tetragonal Mg2La4TlGaN2 (#139)
functional: PET-OMat-S (machine-learned potential)
remark: doubtful: the cell and its end members may not have kept one structure
energy of mixing from MgLa2TlN and MgLa2GaN in the P4/mmm structure: 3.565 meV/atom